Crystal	Space group	Case	Theory	Mean density of states in a window of roughly ±0.2 eV centred on E_F [states/eV per atom]
Pd2Ni6N	Fm-3m	(111) face, thickness t = 16.9 Å	DFT-HSE06	0.749
Ti3Pd3Ge2Si	P-62m	(10-10) face, thickness t = 5.7 Å	AM05	1.103